MgCdHg4Zn2Te8 in Cm by r2SCAN meta-GGA → ρ_calc 6.470 g/cc, average nearest-neighbor distance 2.767 angstrom, length of lattice vector a 31.02 angstrom, unit-cell edge length b 4.553 angstrom, c-axis lattice parameter 7.854 angstrom, conventional unit-cell parameter β 104.7 degrees
tetragonal BeCdO2 in #122, (110) surface plane, 8.2 Å thick by r2SCAN meta-GGA → computed lowest direct bandgap 2.243 eV
orthorhombic Pt2NiCu5 in #47, neutral copper-on-platinum antisite defect (Cu_Pt), 32-atom supercell by r²SCAN+SOC → D(E) averaged from about 0.4 eV below to about 0.4 eV above EF 0.761 states/eV per atom
TiRhAs, (110)-oriented film, around 8 Å in thickness, indices relative to the ordered structure's axes, outermost As exchanged for Sb by HSE03 → ionization energy 4.3 eV
tetragonal Y3Zn2Ga in #123, neutral vacancy on the zinc sublattice (V_Zn), pure-element reservoirs, 24-atom supercell by DFT (PBEsol) → E_f 1.4 eV
cubic Sr2RuNbO6 in #225, iron replacing ruthenium (Fe_Ru), site fraction 1/4 by optB88-vdW → D(E) averaged from about 0.4 eV below to about 0.4 eV above EF 0.315 states/eV per atom, spin polarization near EF -29.37 %, cell spin magnetic moment 7.604 μ_B, maximum spin magnetic moment on a single atom 3.768 μ_B
SrSn2Se3 in P-3m1, (10-10) surface, 7.4 Å film by WC → CBM depth below vacuum 4.4 eV
monoclinic OsAlO4 in #14 by DFT (PBEsol) (remark: doubtful) → reflectance at 589 nm 23.56 %, refractive index at 589 nm 2.467, extinction coefficient k at 589 nm 0.943, refractive index at 193 nm 2.307, extinction coefficient k at 193 nm 0.492
TiVNi2Si3Ge in C2/m by MACE-MPA-0 (machine-learned potential) (remark: doubtful: it relaxed to a cell whose proportions differ from the given one's by over 8%) → transverse acoustic velocity vT in polycrystalline form 3.004 km/s, Debye temperature ΘD from the average sound velocity 432.4 K
hexagonal Ti5Ge3N in #193, neutral interstitial oxygen atom (O_i), pure-element reservoirs, 36-atom supercell by HSE06 hybrid DFT (remark: doubtful: it includes the strain energy of another functional's geometry) → E_f -1.4 eV
monoclinic In2PSb in #11 by PET-OMAD-S (machine-learned potential) → Voigt–Reuss–Hill shear modulus 16.54 GPa, Young's modulus (Voigt–Reuss–Hill average) 44.85 GPa, ν_VRH 0.356, speed of sound (longitudinal, polycrystalline) 3.324 km/s, transverse acoustic velocity vT in polycrystalline form 1.571 km/s, Debye temperature ΘD from the average sound velocity 183.2 K
rhombohedral BaPbZr2O6 in #146 by HSE06 hybrid DFT → reciprocal of the direction-averaged inverse hole effective mass 1.176 m₀, mixing enthalpy with respect to R-3 PbZrO3 and R-3 BaZrO3 7.948 meV per atom
tetragonal CaZn2GaSi in #119, (100) surface plane, 4.0 Å thick by HSE06 hybrid DFT (remark: doubtful: it includes the strain energy of another functional's geometry) → specific surface energy 0.8 J m-2
cubic antiperovskite Ba3SnO, nitrogen replacing oxygen (N_O), site fraction 1/8 by HSE06 hybrid DFT (remark: doubtful) → substitution energy E_sub 4.3 eV
monoclinic Zr2Ta3Ge4 in #14, (010) surface plane, 6.9 Å thick by HSEsol → computed VBM–CBM gap 0.0 eV
rhombohedral V4W in #166, (10-11) surface plane, 10.6 Å thick by HSE06 hybrid DFT → E_vac − EF 3.7 eV
MgCd5HgTe7 in P1 by r2SCAN meta-GGA → computed maximum bandgap in the neighbourhood of the Fermi energy 1.091 eV, computed ε(lowest unoccupied) − ε(highest occupied) 1.091 eV
corundum-type indium oxide in #167 by DFT-LDA → computed maximum bandgap in the neighbourhood of the Fermi energy 1.166 eV, computed ε(lowest unoccupied) − ε(highest occupied) 1.166 eV; vs experiment: band gap 3.0 eV (corundum type, approximate)
Mg2CdZnTe4 in Pmm2, neutral Te vacancy (next to 2 Cd and 2 Mg), 32-atom cell, from the pure elements by DFT (PBEsol) → E_f 2.6 eV
orthorhombic Au2BrI in #67, zinc replacing gold (Zn_Au) (6-fold site), site fraction 1/16 by r²SCAN+D3(BJ) → length of lattice vector a 5.926 angstrom, unit-cell edge length b 6.301 angstrom, c-axis lattice parameter 13.04 angstrom, change in average atomic volume 1.528 %
rhombohedral TaNiSi in #166, germanium replacing silicon (Ge_Si), site fraction 1/8 by DFT (PBEsol) → D(E) averaged from about 0.4 eV below to about 0.4 eV above EF 0.546 states/eV per atom
chalcopyrite CdSnSb2 by DFT (PBEsol) → incompressibility 43 GPa
monoclinic MgNiP2O7 in #5 by LDA+U → maximum spin magnetic moment on a single atom 1.777 μ_B
cubic CrFeSi in #216, (110) surface plane, 5.6 Å thick by r²SCAN+SOC (remark: doubtful) → E_vac − EF 4.5 eV
tetragonal BaGe3 in #139, lanthanum replacing barium (La_Ba) (12-fold site), site fraction 1/8 by vdW-DF2 (remark: doubtful: it includes the strain energy of another functional's geometry) → substitution energy E_sub -0.4 eV
tetragonal Ti4RuAg in #123, (110) surface plane, 8.5 Å thick by HSE06 hybrid DFT → D(E) averaged from about 0.2 eV below to about 0.2 eV above EF 0.593 states/eV per atom
trigonal Mn2Co3Ge in #164 by DFT (PBEsol) → D(E) averaged from about 0.4 eV below to about 0.4 eV above EF 0.516 states/eV per atom, spin polarization near EF 78.57 %, Voigt–Reuss–Hill shear modulus 108.1 GPa, Young's modulus (Voigt–Reuss–Hill average) 279.9 GPa, C11 399.8 GPa, C12 157.2 GPa
rhombohedral Ca3Mg8La in #160, neutral magnesium-on-lanthanum antisite defect (Mg_La), pure-element reservoirs, 48-atom supercell by r2SCAN meta-GGA → E_f 0.7 eV
tetragonal MgCd3Po4 in #121, silver replacing magnesium (Ag_Mg), site fraction 1/4 by TPSS (remark: doubtful) → cell spin magnetic moment 0.250 μ_B, maximum spin magnetic moment on a single atom 0.030 μ_B
TiAgAl2 in P4mm, (110) surface, 6.3 Å film by HSE06 hybrid DFT → D(E) averaged from about 0.2 eV below to about 0.2 eV above EF 0.376 states/eV per atom
orthorhombic AgCuIn4 in #66, nickel replacing copper (Ni_Cu), site fraction 1/6 by DFT (PBEsol) → substitution energy E_sub -0.3 eV
KTl in Cmce, neutral O interstitial, 24-atom cell by r2SCAN meta-GGA → max. displacement of host atoms 0.871 angstrom